With r2SCAN with HSE06 band edges, we obtain for H_{i} in w-AlN a transition level above valence band (+1/-1) of 3.20 eV and a transition level below conduction band (+1/-1) of 2.40 eV.

With r2SCAN with HSE06 band edges, we obtain for H_{i} in double perovskite Ba2YSbO6 in Fm-3m, cubic a transition level above valence band (+1/-1) of 4.03 eV and a transition level below conduction band (+1/-1) of 1.69 eV.

Calculations on S_{F} in Mg2(SeO3)F2 in Pnma, orthorhombic with DD-RSH-CAM (remark: further charges may be stable) yield a transition level above valence band (0/-1) of 4.79 eV and a transition level below conduction band (0/-1) of 4.34 eV.

Calculations on Ga_{Sn} in Ba3Sn2 in P43212, tetragonal with DD-RSH-CAM yield a transition level above valence band (+1/0) of 0.18 eV, a transition level below conduction band (+1/0) of 0.49 eV, a transition level above valence band (0/-1) of 0.31 eV and a transition level below conduction band (0/-1) of 0.36 eV.

Calculations on Er_{Zn} in ZnSn2O5 in Cmcm, orthorhombic with r2SCAN with HSE06 band edges (remark: 4f levels left out) yield a transition level above valence band (+1/0) of 2.72 eV and a transition level below conduction band (+1/0) of 0.02 eV.

Calculations on H_{i} in Zn2SiO4-III in Pnma, orthorhombic with r2SCAN with HSE06 band edges yield a transition level above valence band (+1/-1) of 4.34 eV and a transition level below conduction band (+1/-1) of 0.37 eV.

Calculations on Zr_{La} in Ca2LaNbO6 in R3, rhombohedral with hybrid DFT (HSE06) (remark: further charges may be stable) yield a transition level above valence band (+1/0) of 4.47 eV and a transition level below conduction band (+1/0) of 0.85 eV.

With hybrid DFT (HSE06), we obtain for Ni_{Mg} in karrooite (MgTi2O5) a transition level above valence band (+2/+1) of 0.37 eV, a transition level below conduction band (+2/+1) of 4.12 eV, a transition level above valence band (+1/0) of 1.41 eV and a transition level below conduction band (+1/0) of 3.07 eV.

With r2SCAN+rVV10 with HSE06 band edges, we obtain for Sn_{Bi} in Bi3GaS6 in Cmc21, orthorhombic (site 8b at 0.19 0.4 0.07) a transition level above valence band (+1/-1) of 1.11 eV and a transition level below conduction band (+1/-1) of 1.03 eV.

Calculations on Si_{Mg} in MgSiAsP in I212121, orthorhombic with hybrid DFT (HSE06) yield a transition level above valence band (+2/+1) of 1.16 eV, a transition level below conduction band (+2/+1) of 0.73 eV, a transition level above valence band (+1/0) of 1.40 eV and a transition level below conduction band (+1/0) of 0.50 eV.

Calculations on Mg_{Al} in CdAl4As4Se in R3m, rhombohedral (site 3a at 0 0 0.59) with r2SCAN with HSE06 band edges (remark: further charges may be stable) yield a transition level above valence band (0/-1) of 0.23 eV and a transition level below conduction band (0/-1) of 2.01 eV.

Calculations on Pb_{Bi} in Bi2SiO5 in Cmc21, orthorhombic with hybrid DFT (HSE06) yield a transition level above valence band (+1/-1) of 1.02 eV and a transition level below conduction band (+1/-1) of 3.00 eV.

Calculations on N_{O} in KZn2(BO3)Cl2 in R32, rhombohedral with hybrid DFT (HSE06) yield a transition level above valence band (0/-1) of 3.10 eV and a transition level below conduction band (0/-1) of 2.49 eV.

Calculations on Zn on Al's site next to a vacancy of Al in alpha-Al2O3 in R-3c with hybrid DFT (HSE06) (remark: Zn_Al–v_Al(0) can rearrange into a lower defect; Zn_Al–v_Al can rearrange into a lower defect) yield a transition level above valence band (0/-1) of 1.44 eV and a transition level below conduction band (0/-1) of 6.67 eV.

With hybrid DFT (HSE06), we obtain for v_{P} in ZnSnAsP in I212121, orthorhombic a transition level above valence band (+1/0) of 0.44 eV, a transition level below conduction band (+1/0) of 0.70 eV, a transition level above valence band (0/-1) of 0.71 eV and a transition level below conduction band (0/-1) of 0.43 eV.

With DD-RSH-CAM, we obtain for H_{i} in TlNdS2 in R-3m, rhombohedral (remark: 4f levels left out) a transition level above valence band (+1/-1) of 1.13 eV and a transition level below conduction band (+1/-1) of 1.25 eV.